NiAsO4 [I41md] by r2SCANh -> calculated band gap 1.09 eV
Pt3PdAg2S8 [P2/m], wavelength: 589 by HSE06 with independent particles -> absorption coefficient at 589 nm on HSE06's bands 29.18 per μm, electronic permittivity by independent particles on HSE06's bands 12.77
WMg3N4 (010) [Pmn21] by r2SCAN meta-GGA -> semilocal ionisation energy 5.15 eV, semilocal electron affinity 1.03 eV
Ga9Ru5Y2 [I4/mmm] by r2SCAN meta-GGA -> shear modulus 86 GPa, Young's modulus 216 GPa
Au3Sr2Ba2 [Cmcm] by r2SCAN meta-GGA -> shear modulus 12 GPa, Young's modulus 31 GPa
BeZnTe2 [Pna21] by r2SCAN+rVV10 -> flatness of the equilibrium shape 1.01, share of the equilibrium shape on its main form of face 22 %, mean surface energy of the equilibrium shape 0.538 J/m², formation energy of a 5 nm particle -0.376 eV per atom
Mo2Te3Se [P3m1] by DD-RSH-CAM with spin-orbit coupling -> calculated band gap 0.91 eV
Zn2SiS4 [I-42m] by r2SCAN+U, scaled to measurement -> energy of Mn²⁺'s emission from r2SCAN+U 2.00 eV
BaSrCaWO6 [Pc] by HSE06 hybrid DFT -> calculated band gap 4.54 eV
Co2Fe3 (11-20) [R-3m], slab: large by RPBE -> adsorption energy of O by RPBE -0.532 eV
TlGaTe2 [I4/mcm] by r2SCAN meta-GGA -> energy of the cheapest swap of two unlike atoms 1.66 eV
Ba6Al2O8(O2) [I4/m] by HSE06 with spin-orbit coupling where it matters, at 300 K -> density-of-states mass of the electrons in HSE06 2.03 mₑ